| Compound | Symmetry | System | Theory | Remark | Result |
|---|---|---|---|---|---|
| non-crystalline In–Ga–Zn oxide with [In]:[Ga]:[Zn] = 2:1:3 | - | O atom (neighbours Ga at 1.89 Å (which has 4 O), Zn at 1.96 Å (4 O), Zn at 2.07 Å (4 O), In at 2.38 Å (3 O); 3.18 Å from the defect) at an O vacancy (charge 0; the missing O was bonded to 2 In and 2 Zn; nearest metals In at 1.6 Å, Zn at 1.8 Å, In at 2.3 Å, Zn at 2.5 Å and Zn at 3.4 Å), broadening = 1 eV, energy calibrated to expt. ZnO peak | LAK with a full core hole on r2SCAN geometries | not checked against measurements; a learned potential made the glass | oxygen K-edge photoabsorption cross section at peak 1 of 4 1.12 Mb; O K-edge XANES peak height (absolute cross section, 2nd of 4 peaks) 0.60 Mb; oxygen K-edge X-ray absorption cross section at peak 3 of 4 0.39 Mb; maximum cross-section of the 4th of 4 peaks in the O K-edge absorption spectrum 0.42 Mb |
| outward S diffusion at PtSi(011) (Si-terminated) | - | axis order b < a < c, 1.3 nm⁻² of S, most stable site (depth ≤ 2.37 Å) to most stable surface site | RPBE + harmonic transition-state theory on rescaled rev-vdW-DF2 geometries and vibrations | not checked against measurements; a host atom moved far off its site; metastable, as a structure with a displaced host atom lies lower; the saddle leads to a state with a displaced host atom | log₁₀(k/s⁻¹) at 200 °C 12.3; log₁₀(k/s⁻¹) at 300 °C 12.4; log₁₀(k/s⁻¹) at 400 °C 12.5 |
| 2H-AlN | - | complex of germanium on the aluminum site and calcium on the aluminum site, charge +1, spin 1/2, about C1 symmetry, nucleus: N with 3 Al at 1.90 to 1.94 Å and 1 Ca at 2.21 Å, with the most spin | r2SCAN on HSE06 geometries | in a test radical the isotropic part was over 25% off the all-electron value | isotropic hyperfine parameter A_iso of ¹⁴N 43.3 MHz; ¹⁴N anisotropic hyperfine constant b (A∥ = a + 2b) 34.2 MHz |
| Ge(100)-(2×1), with one OH and one H on each dimer, and every OH on the same side of the row | - | etch step (*Ge)2(*GeH)Ge(OH) + HCl(g) → (*Ge)2GeCl(OH) + *GeH2 (HCl breaking the Ge-Ge dimer bond), at the Ge that starts bonded to O at 1.80, Ge at 2.44, Ge at 2.45 and Ge at 2.51 Å, whose 2.51 Å bond breaks, 1.28 nm² cell | r2SCAN+rVV10 | this method missed its lab check on barriers; a higher saddle may lie on the way; a lower path may exist; a proton is already shared or passed in the adsorbed state | activation barrier relative to the adsorbed reactants 1.64 eV |
| α-SnO | - | complex of the oxygen vacancy and nitrogen on the oxygen site, charge -1, C1 but nearly C2 symmetry, local vibrational mode: the only one | r²SCAN | its lab check passed, but had no case like this; may lie within the host's longitudinal optical band | wave number within the harmonic approximation 563 cm^-1; harmonic frequency ω with nitrogen-15 substituted for the defect's nitrogen-14 atom 549 cm^-1 |
| monoclinic P21/c HfO₂ with 6.25% cation-site Ag doping and 4.69% of O sites vacant for charge compensation | - | fully relaxed, single Hf₃₀Ag₂O₆₁ SQS | PBEsol | not checked against measurements | smallest pseudocubic lattice constant 5.105 Å; intermediate pseudocubic lattice parameter 5.170 Å; longest pseudocubic axis 5.291 Å |
| monoclinic ZrO2 | P21/c | F on O's site next to interstitial F, charge +1, spin 1/2, on the O site with 3 Zr at a mean 2.09 Å, about C1 symmetry, nucleus: F with 1 O at 2.09 Å, 3 Zr at 2.18 to 2.63 Å and 1 F at 2.24 Å, part of the defect, 2.09 Å from the atom with the most spin | PBEsol on HSE06 geometries | - | Voronoi atomic spin population ρ 0.155 electrons |
| non-crystalline In-Ga oxide of metal composition In:Ga = 1:2 | - | O atom (bonded to 2 In and 1 Ga at 1.82 to 2.24 Å), melt-quench model no. 3, without defects | r²SCAN | such values missed their lab check; a learned potential made the glass | nuclear quadrupole coupling constant C_Q of ¹⁷O 5.43 MHz; quadrupole asymmetry parameter η 0.43 |
| BAs | F-43m | cleavage on the (111) plane, cut between atomic planes 2.07 Å apart, with B outermost on one side and As on the other | r²SCAN | - | maximum atomic moment m_max at a rigid cleavage opening of 1.4 Å 0.21 Bohr magnetons; maximum atomic moment m_max at a rigid cleavage opening of 1.9 Å 0.27 Bohr magnetons; maximum atomic moment m_max at a rigid cleavage opening of 2.6 Å 0.32 Bohr magnetons; maximum atomic moment m_max at a rigid cleavage opening of 3.6 Å 0.33 Bohr magnetons |
| m-HfO₂ | - | complex of tantalum on the hafnium site and magnesium on the hafnium site, charge 0, spin 1/2, about C1 symmetry, nucleus: Mg with 6 O at 2.01 to 2.25 Å, part of the defect, 2.16 Å from the atom with the most spin | HSE06 | this charge is never the stable one; the isotropic part lacks core polarization | ²⁵Mg Fermi contact term a_iso 2.04 MHz; ²⁵Mg axial hyperfine parameter b (A∥ = a + 2b) -0.25 MHz |
| MgZn7Se8 | F-43m | Ru on Zn's site, an ordered alloy, on the 4b site with 4 Se neighbours at a mean 2.47 Å | HSE06 | - | full width at half maximum of the emission band at 300 K for hole capture at charge -1 0.24 eV |
| hafnon (HfSiO₄) | - | cobalt on the hafnium site, charge +1, spin 3, about C1 symmetry, nucleus: O with 1 Si at 1.63 Å, 1 Co at 1.97 Å and 1 Hf at 2.25 Å, 1.97 Å from the atom with the most spin | HSE06 | a lower, rearranged state exists; the ground state is unsure | ¹⁷O A_iso -12.8 MHz; anisotropic part b of the ¹⁷O hyperfine interaction (A∥ = a_iso + 2b) 2.01 MHz; Voronoi atomic spin population ρ 0.120 electrons; s contribution to the site's PAW-sphere spin magnetisation 0.010 electrons; net p-electron spin within the atom's projector augmented-wave sphere 0.102 electrons |
| TiSi | Pnma | interstitial Mn | RPBE on r2SCAN geometries | not checked against measurements | dissolution energy of Mn, referenced to bulk Mn 2.68 eV |
| a-Ga₂O₃ | - | Ga atom (neighbours O at 1.77, 1.84, 1.89 and 1.93 Å; nearest metal Ga at 3.11 Å; 2.41 Å from the defect) at interstitial H (charge +1; as a hydroxyl; nearest metals Ga at 2.4 Å, Ga at 2.5 Å, Ga at 2.7 Å, Ga at 3.0 Å and Ga at 3.5 Å) | r2SCAN ΔSCF | not checked against measurements; a learned potential made the glass; includes a lasting rearrangement of the glass; without the cell's charged background, about 0.2 eV higher per unit of positive charge | Ga 2p XPS binding energy shift vs. the mean over Ga atoms in the defect-free film -0.30 eV |
| wurtzite ZnO | - | tellurium on the oxygen site, total magnetic moment 0 μB for q = +6 and 1 μB for q = +5 | HISS | the same atoms are lower as another defect; it has rearranged away from the named sites; one charge is never the lowest (negative U); an unsure charge correction; one vibration describes it poorly; such values missed their lab check | Huang–Rhys factor for lattice relaxation after the charge-state change +5 → +6, evaluated in charge state +6 130; ħΩ (charge +6, +6/+5 configuration coordinate) 20 meV; ħΩ (charge +5, +6/+5 configuration coordinate) 20 meV |
| La₂Si₂O₇ (amorphous) | - | reaction Si-O + H2S → Si-SH + H-O of one molecule with one Si-O bond, one 1.65 Å Si–O bond chosen for a low transition state, attacked Si bonded to 4 O, leaving O bonded to 1 Si and 2 La at 96° and 108° to the bond, in the product | r2SCAN+rVV10 | a learned potential made the glass; other bonds change too; the molecule falls apart with no barrier; the attacked bond doesn't fully break | net atomic charge on the attacked Si (Bader) 3.17 e; Bader charge of the leaving oxygen -1.52 e; partial charge (Bader) on the molecule's S -0.62 e; transferred-H Bader charge 0.68 e |
| Cu substituting for Si at the coincidence interface of tetragonal WSi2(110) with Si-terminated 3C-SiC(111) | - | most stable site, one solute atom per 0.71 nm², matched at 4:9 surface cells, rotated by 0.2°, SiC strained by -1.7% and -2.5% | r²SCAN | an idealized interface, with no sites tried inside the SiC | nearest Si neighbour distance from the Cu solute 2.37 Å; nearest W neighbour distance from the Cu solute 2.63 Å; Bader charge on the Cu solute atom -0.25 e; Hirshfeld spin moment of the Cu solute 0.00 Bohr magnetons; atomic volume of the Cu solute (Voronoi) 14.6 Å³ |
| CH₃CH(CH₃)OH(ads) on F-precovered Mo(110) with an F areal density of 10.7 × 10^14 cm⁻² | - | supercell area of 1.12 nm² | r2SCAN+rVV10//rev-vdW-DF2 | the same calculation in rev-vdW-DF2 missed its lab check on clean surfaces; the layer has a lower arrangement that the search missed | ΔE_ads (negative for stable adsorption) -1.53 eV; change in E_ads with respect to the pristine surface (positive = less strongly bound) -0.34 eV |
| homogeneous gas reaction in which MoI₄ oxidatively adds CH₄ to afford MoH(CH₃)I₄ | - | - | CCSD(T)//ωB97X-D3(BJ) | the same calculation in ωB97M-V missed its lab check on transition metals' reaction enthalpies | molar reaction enthalpy ΔrH at T = 298 K 176.8 kJ mol⁻¹ |
| Cl-covered Si₀.₅Ge₀.₅(100) surface (2×1, 1 Cl on each dimer atom) | - | etch step (*Ge)GeCl3 + H(g) → *Ge• + GeHCl3(g) (H• breaking the last Ge-Ge back bond; once the site has reacted with 2 Cl2), at a site with one Ge that starts bonded to Cl at 2.17, Cl at 2.17, Cl at 2.19 and Ge at 2.57 Å, whose 2.57 Å bond breaks, 1.22 nm² cell | RPBE//r2SCAN+rVV10 | r2SCAN+rVV10 missed its lab check on barriers; a lower path may exist; includes the strain of a crowded layer; may include the relief of strain in an etched pit; one random arrangement of the alloy; semilocal DFT tends to lower or remove radicals' barriers | reverse barrier from the adsorbed products 4.85 eV |
| Si(100)-(2×1), with one NH2 and one H on each dimer, and every NH2 on the same side of the row | - | band of the antisymmetric C-H stretch of CH3 bonded to N (the higher in wavenumber of 2 such; 3 modes per cell) at the reacting site after the step N-H* + Hf(NEtMe)4 → N-Hf(NEtMe)3* + HNEtMe, 1.2 nm² cell | r2SCAN+rVV10 | the product may have lower forms | mean bond distance of the stretching bonds 1.095 Å; interatomic force constant along the bond axis, from the Cartesian Hessian 29.0 eV/Å² |
| amorphous In-Ga-Zn oxide (In:Ga:Zn = 1:3:6) | - | Zn atom (bonded to 4 O; 2.62 Å from the defect) at interstitial H (charge -1; as a hydroxyl; nearest metals Zn at 2.6 Å, Zn at 2.6 Å, Zn at 2.6 Å, Ga at 2.6 Å and Zn at 2.8 Å) | LAK on r2SCAN geometries | such values missed their lab check; a learned potential made the glass; it may ionize in a larger cell; metals trap two of the electrons, and in HSE06 such forms are almost never as stable as charge +1; includes a lasting rearrangement of the glass | C_Q(⁶⁷Zn) -19.5 MHz |
| 0.25 ML O(fcc)/Pt(111)-(2×2) | - | C atom (in C9H15Pt; bonded to H, 2 C and Pt; one of 3 alike) of the adsorbed product of the step Pt(MeCp)Me3 → C9H15Pt* + H* (Pt(MeCp)Me3 dissociates at a C-H bond of the ring's methyl), θ = 0.94 nm⁻² | r2SCAN ΔSCF on r2SCAN+rVV10 geometries | not checked against measurements; the program warned about the relaxation's electronic state; the product may have lower forms | core-level C 1s binding-energy shift (relative to C bonded to H, 2 C and Pt in gaseous Pt(MeCp)Me3, C-C 1.43 Å, C-Pt 2.33 Å, after adding the adsorbate-free surface's work function) 0.15 eV; initial-state part of the C 1s shift (relative to C bonded to H, 2 C and Pt in gaseous Pt(MeCp)Me3, C-C 1.43 Å, C-Pt 2.33 Å, after adding the adsorbate-free surface's work function) 2.15 eV; final-state (screening) part of the C 1s shift (relative to C bonded to H, 2 C and Pt in gaseous Pt(MeCp)Me3, C-C 1.43 Å, C-Pt 2.33 Å, after adding the adsorbate-free surface's work function) -2.00 eV |
| bare θ-TaN(0001), ending in Ta | - | surface Ta atom (bonded to 3 N, and to Ru of the adsorbate; level with the adsorbate-free surface's top heavy atom; one of 3 alike) beside reacted RuO4 (split into Ru (on Ta) and 4 × O (on Ta)), coverage 1.12 per nm² | r2SCAN+rVV10 | the surface is metastable, as it has a lower form; other products may be lower | length of the shortest tantalum–nitrogen bond 2.23 Å; longest Ta–N bond length 2.25 Å; bond length between surface Ta and adsorbate Ru 2.49 Å |
| Ru(0001) slab with an ordered (2×2) overlayer of O adatoms in threefold hcp positions (¼ monolayer) | - | C atom (in C8H20N2Si; bonded to 3 C and N; C-C 1.52 to 1.53 Å, C-N 1.52 Å) of reacted SiH2(NHtBu)2 (split into C8H20N2Si (on O and Ru) and 2 × H (on Ru)), θ = 0.57 nm⁻² | PBEsol ΔSCF on r2SCAN+rVV10 geometries | its lab check passed, but had no case like this; other products may be lower | C 1s core-level binding energy (CLBE, Fermi-level reference, aligned to one measured peak) 285.96 eV |
| uncoated rutile-phase SnO₂(110) | - | ordered monolayer of the alcohol C8H18O (R-OH → RO* + H*, R = octyl, H* on a surface anion), molecules packed at 4.66 per nm², 2 to a cell | rev-vdW-DF2 | this kind of calculation missed its lab check; sensitive to the slab's thickness; such tilts were far too large; protons moved, so the layer isn't quite the equation's product | average inclination of the tails to the substrate normal 36 ° |
| α-PdCl₂(110) | - | ligand transfer Cl* + Zn(C2H5)2 → C2H5* + ZnCl(C2H5), which hands C2H5 to a top Pd atom (originally bonded to 4 Cl), 1.55 nm² supercell | r2SCAN+rVV10 | - | transition-state Bader charge of the reacting Pd atom 0.65 e; transition-state Bader charge of the reacting Cl atom -0.47 e; transition-state Bader charge of the reacting Zn atom 0.82 e; transition-state Bader charge of the reacting C atom -0.31 e |
| wurtzite GaN | P6₃mc, hexagonal | complex of tin on the gallium site and cadmium on the gallium site, charge +1, spin 1/2, about Cs symmetry, nucleus: N with 3 Ga at 1.90 to 1.92 Å and 1 Cd at 2.13 Å, 3.57 Å from the atom with the most spin, mean of 2 alike | DD-PBE0 on HSE06 geometries | - | isotropic hyperfine parameter A_iso of ¹⁴N 1.53 MHz; ¹⁴N anisotropic hyperfine constant b (A∥ = a + 2b) 3.18 MHz; CQ(¹⁴N) 0.71 MHz; Voronoi atomic spin population ρ 0.059 electrons |
| atomic N on the W(100) surface | - | 1.2 N atoms/nm², most stable site | BEEF-vdW on rescaled rev-vdW-DF2 geometries | the same calculation in rev-vdW-DF2 missed its lab check on pure metals | ΔE_N = E(N*) + (3/2) E(H₂, gas) − E(*) − E(NH₃, gas) -1.11 eV |
| the gas-phase protolysis BBr(OCH3)2 + CH3OH → B(OCH3)3 + HBr | - | - | ωB97M-V//ωB97X-D3(BJ) | - | molar reaction enthalpy ΔrH at T = 298 K -54.9 kJ mol⁻¹; reaction Gibbs energy ΔrG at 100 °C and 1 bar -42.9 kJ mol⁻¹; reaction Gibbs energy ΔrG at 200 °C and 1 bar -39.5 kJ mol⁻¹; reaction Gibbs energy ΔrG at 300 °C and 1 bar -36.2 kJ mol⁻¹; reaction Gibbs energy ΔrG at 400 °C and 1 bar -32.9 kJ mol⁻¹ |
| t-Hf₀.₅Zr₀.₅O₂ (101) slab in vacuum (P42/nmc, 6 cation layers) | - | indexed on a 3.6 × 3.6 × 5.2 Å cell, Hf and Zr in alternate planes, with 2 H2O taken up on each face, doped with 2 La for Hf and 1 O vacancy per 45 Å² cell, dopants in the middle layers | r2SCAN+rVV10 | not checked against measurements; the doped film is only metastable | E_sol (from h-La₂O₃, releasing m-HfO₂) -0.014 eV per La |
| bare NiAl(110) | - | recoil ejection of Ni from the surface, kick along the outward normal to the Ni atom, which has 4 Ni-Ni and 6 Ni-Al bonds to the surface and lies 0.17 Å below the highest atom, 0.92 nm² cell at 0 K, one trajectory after a recoil of 6.227 eV | r2SCAN molecular dynamics | - | peak retarding force on the recoiling nickel atom 2.31 eV/Å; displacement of Ni along the outward surface normal at the maximum restoring force 2.10 Å; trajectory angle to the surface normal upon detachment of the nickel 2 °; in-plane Ek of the Ni recoil as it escapes the surface 0.00 eV; slab kinetic energy at the moment of Ni escape 0.21 eV; largest slab-atom displacement at the moment the ejected Ni comes clear 0.17 Å |